Formula & Symmetry & Case & Functional & E_f (BEEF-vdW) [eV/atom] & BEEF-vdW ensemble spread in E_form [eV/atom] & Spread in the energy relative to the mixture of competing phases [meV atom⁻¹] & Share of ensemble functionals that energetically favor it over the mixture of competing phases [%] \\
\hline
AsTe & Fm-3m & compare: mixture & BEEF-vdW & 0.158 & 0.089 & 64 & 1 \\